[DFT-PBEsol] SrMgSe₂ [R3̄m, rhombohedral], +0.75% isotropic strain within the (0001) plane: lattice strain Δd/d_0 of the (0001) planes = -0.568 %
[PET-OMat-S (machine-learned potential)] Ba₂SrZr₃O₉ [Cmmm, orthorhombic], P = 5 GPa: V/N = 15 A^3/atom
[PBEsol+D3(BJ)] PbSi₅N₈ [R3̄m, rhombohedral]: theoretical energy band gap = 1.0 eV
[DFT-HSE06] Ti3AlN [Pm-3m], +2% uniaxial strain along [110]: theoretical energy band gap = 0.0 eV
[rSCAN] InGa₂AlP₄ [Pm, monoclinic], uniaxial strain ε = +2% along [001]: harmonic average of the effective mass of holes over crystal directions = 0.302 m0, elastic strain energy = 3.442 meV/atom, applied uniaxial stress (σ > 0 for tension) = 2.569 GPa
[MACE-MPA-0 (machine-learned potential)] ZnPb₃ [Fm3̄m, cubic]: heat of formation = 0.1 eV/atom
[GFN1-xTB (tight binding)] ordered MoS₁.₂₅Se₀.₇₅ [Cm, monoclinic], -1.2% isotropic strain within the (100) plane (remark: doubtful: it relaxed to a cell whose proportions differ from the given one's by over 8%): harmonic average of the effective mass of holes over crystal directions = 1.251 m0, elastic strain energy = 2.944 meV/atom, half-trace of the in-plane stress tensor (compression negative) = -2.148 GPa
[vdW-DF-C09] GaB₃N₂As₂ [R3m, rhombohedral], cell parameters taken from GaB₃N₂P₂: density of states within about 0.2 eV of the Fermi energy = 0.034 states/eV per atom
[PBE+U] Eu₂Ni₅Cu₅ [Pmmm, orthorhombic]: highest spin moment of any atom = 6.710 μ_B
[PET-MAD-S 1.6+D3(BJ) (machine-learned potential)] TiPtS₄ [P2/m, monoclinic]: V/N = 19 A^3/atom
[rSCAN] Pt [Fm-3m]: density of states within about 0.2 eV of the Fermi energy = 1.780 states/eV per atom, average v_F = 4.222 10⁵ m/s
[DFT-HSE06] orthorhombic FeS₂, +1% isotropic strain within the (001) plane: theoretical energy band gap = 2.1 eV